[HSE] wurtzite LiBr: calculated energy band gap = 6.13 eV [expt.: LiBr (rock salt, Fm-3m): band gap = 7.6 eV (mostly low-temperature values)]
[r²SCAN] Lu2Pt (space group Pnma): average energy of a set of vacancies = 1.77 eV